DFT results

Formula & Space group & System & Theory & Remark & Result \\
\hline
CrSCl & #156 & two-dimensional (2D) nanosheet, 3-layer & GW (G₀W₀@r²SCAN) & - & calculated E_gap 2.02 eV \\
HfSn2S4Se2 & C2/m & - & optB86b-vdW & doubtful & hole conductivity effective mass (directional harmonic mean) 0.348 m0 \\
Be3ZnS3Se & #160 & - & HSE06 & - & calculated largest energy gap near the Fermi level 2.509 eV; calculated energy gap between occupied and unoccupied states 2.509 eV \\
kesterite-type Cu2ZnGeTe4 & - & substitutional Sc impurity at the Zn site (ScZn), 1 of 4 replaced & HSE06 & - & energy of substitution -0.67 eV \\
ordered InP0.4Sb0.6 & - & film with its surfaces parallel to the (010) planes, thickness t ≈ 9 Å (ordered-cell indices) & GGA-PBEsol & - & work function φ 4.55 eV \\
Y3PtAl3Si2(10-10) slab & #189 & film 5.9 angstroms in thickness & r²SCAN & - & work function φ 3.14 eV \\
RhPd & - & film with its surfaces parallel to the (0001) planes, t_film ≈ 9 Å, surface ∥ parent {0001}_hex, Au replacing the outermost Pd & HSE06 & - & work function φ 5.13 eV \\
LiBi3O4At2 & Amm2 & (110) surface, 7.9 Å film & r²SCAN+D3(BJ) & - & surface energy 0.62 J/m2 \\